DFT results

gaseous HfCl3(SMe), name: trichloro(methanethiolato)hafnium; r2SCAN-D4//ωB97X-D3(BJ) (remark: not checked against measurements); IE_v 9.56 eV; adiabatic ionisation energy 9.11 eV; VEA 0.55 eV; adiabatic electron affinity EA_ad 1.01 eV; vertical electron detachment energy of the anion 1.91 eV
amorphous 4:1:1 indium-gallium-zinc oxide, O atom (bonded to 3 In and 1 Zn; 3.36 Å from the defect) at interstitial H (charge +1; as a hydroxyl; nearest metals In at 2.7 Å, In at 2.7 Å, In at 2.8 Å, In at 3.0 Å and In at 3.1 Å); r²SCAN (remark: not checked against measurements; a learned potential made the glass; the structure isn't a minimum in HSE06; includes a lasting rearrangement of the glass; without the cell's charged background, about 0.2 eV higher per unit of positive charge; with the core hole its sign may differ); initial-state O 1s core-level shift (CLS) from the mean O binding energy in the defect-free film -0.09 eV; O 1s binding energy shift in the initial-state approximation, relative to the same atom without the defect -0.17 eV
cubic Mg3Pt2Al (space group Fd-3m), r2SCAN structure; PBEsol; mean Fermi velocity vF 6.01 ×10⁵ m/s
first transition state of In-P bond breaking in the aqueous etching of InP by H3PO4 (modeled with the InCl2(H2O)-PH2 cluster), 3 further explicit waters, etchant at 1 mol/L, a path on which the metal first binds the new group; at this point: In-O forms; B3LYP-D4/C-PCM; In(central)–P(leaving) bond length 2.502 Å; modulus of the imaginary frequency ωi 46 cm⁻¹; forming In–O bond distance 2.673 Å; angle θ between the incipient bond and the bond to the leaving group (LG) 85 deg
dissociative ionization of gaseous CuCl(OH) to CuCl⁺ + OH + 2e⁻ by electron impact; PBE0-D3(BJ)//ωB97X-D3(BJ) (remark: not checked against measurements); thermochemical reaction threshold ΔE(0 K) 12.54 eV
monoclinic InGaZnO4 (space group P2/m), O vacancy (VO), with its cations ordered, on the O site with 1 Ga + 3 In neighbours at a mean 2.15 Å, net spin 0 μB at charge +2 and 1 μB at charge +1, in a metastable form at charge +1; HSE06 (remark: one charge is never the lowest (negative U); such barriers missed their lab check, and real ones can be far lower); ΔEb for hole capture, q = +1 (classical, from potential energy curves along the configuration coordinate) 0.88 eV
amorphous indium gallium oxide with an atomic In:Ga ratio of 3:1, In atom (bonded to 6 O at 2.10 to 2.30 Å), defect-free, quenched sample 4; r²SCAN (remark: such values missed their lab check, which had only other elements; a learned potential made the glass; the sign means little, as η is near 1); ¹¹⁵In C_Q 201 MHz; EFG tensor asymmetry 0.90
scandium-doped wurtzite GaN (41.7% of cation sites), (0001) film at +3% biaxial strain, one quasi-random Ga28Sc20N48 cell; PBEsol (remark: not checked against measurements); stiffened longitudinal acoustic velocity along c 6.39 km s⁻¹
boron-doped Al0.75Sc0.25N, hexagonal BN-like polymorph with planarity enforced, 8.33% cation-site doping, clamped to the wurtzite phase's (0001) plane at 0% biaxial strain, one quasi-random Al32Sc12B4N48 cell; LDA (remark: not checked against measurements); a lattice parameter 3.186 Å; c-axis lattice constant 4.476 Å
reaction of SiH2I2 with CH3OH to form SiH2IOCH3 and HI in the gas phase; transition-state theory with Eckart tunneling on PW6B95-D3(BJ)//ωB97X-D3(BJ) (remark: the same calculation in ωB97M-V missed its lab check on rates; a lower saddle may exist); log10 of the high-pressure-limit rate constant (cm³ molecule⁻¹ s⁻¹) at 100 °C -21.6; log10 of the high-pressure-limit rate constant (cm³ molecule⁻¹ s⁻¹) at 200 °C -20.1; log10 of the high-pressure-limit rate constant (cm³ molecule⁻¹ s⁻¹) at 300 °C -19.1; log10 of the high-pressure-limit rate constant (cm³ molecule⁻¹ s⁻¹) at 400 °C -18.4
alpha-quartz SiO2 (space group P3221), F on O's site next to interstitial H, in its lowest form at each charge; HSE06 (remark: the pair may not be bound; not checked against measurements); E_f(strained) − E_f(unstrained) for q = -2 at EF = E_VBM, hydrostatic ΔV/V0 = -1.5% 55 meV; E_f(strained) − E_f(unstrained) for q = -2 at EF = E_VBM, hydrostatic ΔV/V0 = +1.5% -58 meV; ΔE_form (-2% biaxial strain, (001) plane, q = -2, EF at VBM) 139 meV; ΔE_form (+2% biaxial strain, (001) plane, q = -2, EF at VBM) -142 meV; ΔE_form (-1% strain, uniaxial stress ∥ [100], q = -2, EF at VBM, most stable orientation) 29 meV; ΔE_form (+1% strain, uniaxial stress ∥ [100], q = -2, EF at VBM, most stable orientation) -61 meV
TiN (space group Fm-3m), Cu on Ti's site at the coherent twin boundary through the cations on (111); r²SCAN (remark: not checked against measurements; the reference site may not be converged); segregation energy at the site closest to the fault plane (negative = bound) 0.262 eV; segregation energy at the lowest-energy site near the fault (negative = bound) 0.050 eV; Δγ per 1% of sites (dilute random solution estimate) 7.9 mJ/m²
amorphous 2:2:1 indium-gallium-zinc oxide, O atom (bonded to 2 In and 1 Ga; 2.68 Å from the defect) at interstitial H (charge -1; as H on metal; nearest metals Ga at 1.5 Å, Ga at 2.5 Å, In at 2.6 Å, In at 3.0 Å and In at 3.1 Å); r²SCAN (remark: such values missed their lab check; a learned potential made the glass; usually not the lowest form at this charge; includes a lasting rearrangement of the glass); C_Q(¹⁷O) 5.04 MHz; EFG tensor asymmetry 0.46
hexagonal Si (space group P63/mmc), substitutional germanium atom occupying the silicon site at the (0001) stacking fault of type I3 (T2), charge 0; PBEsol on rescaled r2SCAN geometries (VASP) (remark: not checked against measurements); segregation energy at the site closest to the fault plane (negative = bound) -0.006 eV
amorphous 3:1:1 indium-gallium-zinc oxide, O atom (bonded to 3 In and 1 Zn; 3.89 Å from the defect) at interstitial H (charge -1; as H on metal; nearest metals In at 1.8 Å, In at 2.2 Å, Ga at 2.6 Å, In at 2.8 Å and In at 3.4 Å); r²SCAN (remark: not checked against measurements; a learned potential made the glass; usually not the lowest form at this charge; includes a lasting rearrangement of the glass; without the cell's charged background, about 0.2 eV higher per unit of positive charge; with the core hole its sign may differ); initial-state O 1s core-level shift (CLS) from the mean O binding energy in the defect-free film -0.54 eV; O 1s binding energy shift in the initial-state approximation, relative to the same atom without the defect -0.12 eV
amorphous Si3N4 with 4.3 NH2 and 4.3 NH per nm², bis(ethylcyclopentadienyl)ruthenium adsorbed on a full inhibitor layer of acetic acid (bound by AcOH + NH2* → C2H3O2* + NH3; 4.3 per nm²), less one molecule per cell,, 1.16 nm² cell, gas at 10 Pa; transition-state theory on HSE06-D3(BJ)//r2SCAN+rVV10 (remark: not checked against measurements; one patch of a glass that a learned potential made; the slab has a lower form; with estimated vibrations); log10 of the equilibrium fractional coverage of the molecular (non-dissociated) precursor state at 250 °C, ignoring its reactions -5.8
amorphous 1:3:6 indium-gallium-zinc oxide, H atom (neighbours Zn at 1.79 Å (which has 5 O); nearest O at 2.39 and 2.60 Å) with the most spin in its sphere at interstitial H (charge 0; as H on metal; nearest metals Zn at 1.8 Å, Ga at 2.8 Å, Zn at 2.9 Å, Zn at 3.0 Å and Zn at 3.2 Å); HSE06 on r2SCAN geometries (remark: a learned potential made the glass; the structure isn't a minimum in HSE06; this form is never the stable one in HSE06); ¹H Fermi contact hyperfine coupling 1200 MHz; principal hyperfine parameter Aii of ¹H (smallest in magnitude) 1197 MHz; principal hyperfine parameter Aii of ¹H (second largest in magnitude) 1199 MHz; ¹H A-tensor principal value (largest by absolute value) 1203 MHz
dissociation of adsorbed SiH3OC(CH3)(CHC(CH3)(O)) into adsorbed SiH2OC(CH3)(CHC(CH3)(O)) and an adsorbed H atom on the (111) surface of Ir; harmonic transition-state theory on optB88-vdW//rev-vdW-DF2 (remark: the same calculation in rev-vdW-DF2 missed its lab check on barriers; the barrier may be far too high, as the path may not begin at the reactant's lowest pose; it probably has a faster way to split; no saddle was found on the path; further bonds break past the saddle); log10 of the reaction probability per gas-surface collision at 300 °C 0.0
the reaction SiHI* → SiI* + H* on Si-terminated NiSi2(111); harmonic transition-state theory on RPBE//rev-vdW-DF2; lg(k_fwd/s⁻¹) at 200 °C 11.2; lg(k_fwd/s⁻¹) at 300 °C 11.5; lg(k_fwd/s⁻¹) at 400 °C 11.7; log10 of the reverse rate constant in s⁻¹ at 300 °C, per site at unit coverages 9.7
pristine Rh(111), O atom (in CHO2; bonded to C, and to Rh of the surface) of reacted HCOOH (split into CHO2 (on Rh) and H (on Rh)), coverage 1.01 per nm²; r2SCAN on r2SCAN+rVV10 geometries (remark: other products may be lower); O Bader charge (ground state) -1.11 e; final-state partial charge on O from Bader analysis, including the charge of the core hole -0.73 e; adsorbate's uptake of Bader electrons in response to core ionisation (overstates the charge transfer) 0.71
the reactant complex of the gas-phase reaction Al(CH3)3 + cyclo[OSiH2OSiH2OSiH2] → Al(OSiH2OSiH2OSiH2CH3)(CH3)2, singlet; second reactant: a molecular model of a siloxane ring of three Si; surface modeled: silica; ωB97X-D3(BJ); d(Si–C) for the bond formed by the reaction 3.23 Å; MBO(Si–C) for the bond formed during the reaction 0.07
SrHfO3 (perovskite, 8 f.u. cell, 1 Mg in place of Hf, 2 La in place of Sr), lowest arrangement found, stress-free, space group P1, pseudocubic axes a ≤ b ≤ c; LDA (remark: not checked against measurements); unit cell parameter a 4.019 Å; unit-cell edge length b 4.027 Å; c lattice parameter 4.027 Å; cell volume per formula unit 65.17 Å^3; mean angle subtended at a shared anion by adjacent octahedral cations 153.9 deg; maximum deviation of the cell angles from 90° 0.7 deg
isolated neutral Pd–Cd diatomic system, lowest electronic state found, relative to the separate atoms; scalar-relativistic r2SCAN (remark: not checked against measurements); potential energy of interaction with the atoms 0.8 Å apart 603.0 eV; potential energy of interaction with the atoms 0.9 Å apart 374.4 eV; potential energy of interaction with the atoms 1 Å apart 241.0 eV; potential energy of interaction with the atoms 1.1 Å apart 157.3 eV; potential energy of interaction with the atoms 1.2 Å apart 103.0 eV; potential energy of interaction with the atoms 1.3 Å apart 67.25 eV
isolated neutral Ba–Tl diatomic system, lowest electronic state found, spin-unrestricted; scalar-relativistic r2SCAN; number of excess majority-spin electrons at a distance of 1.6 Å 1; number of excess majority-spin electrons at a distance of 1.8 Å 1; number of excess majority-spin electrons at a distance of 2 Å 1; number of excess majority-spin electrons at a distance of 2.2 Å 3; number of excess majority-spin electrons at a distance of 2.4 Å 3; number of excess majority-spin electrons at a distance of 2.6 Å 3
S substituting for Al at the coincidence interface of Al3Sc(111) with N-terminated WC-type TaN(0001), one solute atom per 0.87 nm², matched at 1:4 surface cells, rotated by 0°, TaN strained by -1.6% and -1.6%; RPBE (remark: not checked against measurements; an idealized interface, with no sites tried inside the TaN); lowest segregation energy, referenced to a substitutional site in bulk Al3Sc (negative values favour segregation) -0.61 eV
In_i in amorphous WN, relaxed from the largest voids, mean over sites; r²SCAN (remark: this method missed its lab check; a learned potential made the glass; the glass settled further at some sites; other atoms move most in some hops; single hops understate the barrier to diffusion); Em of the easiest single hop 2.15 eV; solution energy at the saddle point of the lowest-barrier hop, relative to bulk In 4.06 eV
bare Mo(110), N atom (in C2H6N; bonded to 2 C, and to 2 Mo of the surface) of reacted Ta(NMe2)5 (split into C8H24N4Ta (on Mo) and C2H6N (on Mo)), coverage 0.89 per nm²; PBEsol ΔSCF on r2SCAN+rVV10 geometries (remark: not checked against measurements; other products may be lower); ΔBE(N 1s) vs. the mean BE of inequivalent N atoms bonded to 2 C and Ta in Ta(NMe2)5(g), after adding the work function Φ of the adsorbate-free surface 0.40 eV
Ga_i in amorphous Si2N2O, charge +3, Fermi level at mid-gap, mean over cells' lowest sites; r²SCAN (remark: not checked against measurements; a learned potential made the glass; the guest binds to a flaw of the glass in some cells); E_sol (ref. bulk Ga) 4.99 eV; incorporation energy relative to an isolated Ga atom 2.15 eV
interstitial O in amorphous Ga-Zn oxide (Ga:Zn = 5:1), at a site where it rests at charge 0 as a peroxide ion, with O bonded to Ga at 1.94 Å, Ga at 2.03 Å, and O bonded to Ga at 1.91 Å, Ga at 2.08 Å; HSE06 (remark: a learned potential made the glass; not checked against measurements, and a related check on crystals missed; a single hole may be bound too weakly; one site in one model; a lower form of another sort isn't counted); (0/-) thermodynamic transition level below the conduction band edge 1.33 eV; (-/2-) thermodynamic transition level below the conduction band edge 2.30 eV; (0/-) thermodynamic transition level above the valence band edge 2.00 eV; (-/2-) thermodynamic transition level above the valence band edge 1.03 eV
the reaction CH3C* → CH2C* + H* on Si-terminated PtSi(011) (axes b < a < c); optB88-vdW//rev-vdW-DF2 (remark: the same calculation in rev-vdW-DF2 missed its lab check; the surface itself rearranges); forward barrier Ea,fwd, referenced to the adsorbed reactant 0.98 eV
tetragonal Nb4NiSi (space group P4/mcc), r2SCAN structure; r2SCAN + Boltzmann transport with a constant mean free path (remark: this method missed its lab check; so anisotropic that a polycrystal's value can lie far from the mean); apparent carrier concentration from the magnitude of the mean Hall coefficient at 295 K 1.83 ×10²² cm⁻³; Hall mobility per nm of mean free path at 295 K 2.13 cm²/Vs
interstitial H near SiO2 on polar GaN faces, 4.8 Å into the GaN from interface 2, the N face, (000-1), of GaN against SiO2, bonded to 1 N at charge +1, bonded to 3 Ga at charge -1; HSE06 (remark: one site in one model; this method missed its lab check); defect effective U parameter centered on charge state 0 -1.94 eV